Relaxed structures from a DFT study of an SnS-type monolayer of SnTe; at +1% biaxial strain

They can include metastable forms, forms that only their symmetry keeps from distorting, and reference structures, such as a clean host or a free molecule. Many lattices were held, and may come from another functional.

A free-standing sheet (2 Sn and 2 Te atoms), relaxed in r2SCAN+rVV10:
4
Lattice="4.6511 0 0 0 4.5455 0 0 0 18" pbc="T T F"
Te 1.268 0 7.116
Sn 2.811 2.273 8.28
Sn 4.56 0 9.72
Te 1.452 2.273 10.884

A free-standing sheet (2 Sn and 2 Te atoms), relaxed in r2SCAN:
4
Lattice="4.7364 0 0 0 4.5501 0 0 0 18" pbc="T T F"
Te 1.31 0 7.12
Sn 2.848 2.275 8.298
Sn 4.658 0 9.702
Te 1.46 2.275 10.88

A free-standing sheet (2 Sn and 2 Te atoms), relaxed in PBEsol:
4
Lattice="4.5178 0 0 0 4.5179 0 0 0 18" pbc="T T F"
Te 1.171 0 7.131
Sn 2.762 2.259 8.215
Sn 4.398 0 9.785
Te 1.471 2.259 10.869

A free-standing sheet (2 Sn and 2 Te atoms), relaxed in LDA:
4
Lattice="4.4802 0 0 0 4.4804 0 0 0 18" pbc="T T F"
Te 1.153 0 7.153
Sn 2.753 2.24 8.207
Sn 4.347 0 9.793
Te 1.467 2.24 10.847
